DFT results

CoMn (Pm3̄m), (110) in-plane biaxial strain of +3.6%, no out-of-plane cell relaxation
functional: DFT (PBEsol)
density of states within about 0.2 eV of the Fermi level: 0.913 states/eV per atom
mean Fermi velocity: 3.093 10⁵ m/s
spin polarisation near the Fermi level: 83.14 %
largest spin moment on one atom: 2.839 μB
energy relative to the unstrained cell: 42.91 meV/atom
mean in-plane stress, positive in tension: 15.65 GPa